Calculated properties

Q: What does v2-sregTM give for CoPt2Pd2 intermetallic (I4/mmm) (at 15 GPa)?
A: The magnetic moment is 0.59 μB/atom.

Q: What does PBEsol give for the iron tin germanide Fe6SnGe (P4/mmm) (with the lattice vectors of Fe6GaGe)?
A: The magnetic moment is 1.55 μB/atom.

Task: estimate the PBEsol result for MnCeOTe2 (C2/m).
Answer: magnetic moment 0.88 μB/atom

Q: What does optB88-vdW give for the vanadium indium oxide V2InO6 (C2/m)?
A: The magnetic moment is 0.11 μB/atom.

Q: What does OFR2 give for the chromium zirconium niobium nitride CrZr2NbN4 (I-4m2) (FM spin arrangement)?
A: The magnetic moment is 0.37 μB/atom.

Task: estimate the HSE06 result for the chromium rhodium germanide CrRh2Ge (I4/mmm).
Answer: magnetic moment 0.00 μB/atom

Task: estimate the PBEsol result for MnH2 (I4/mmm) (remark: not the ground state).
Answer: magnetic moment 0.00 μB/atom

Task: estimate the SOGGA result for Ni4Ag (I4/m).
Answer: magnetic moment 0.44 μB/atom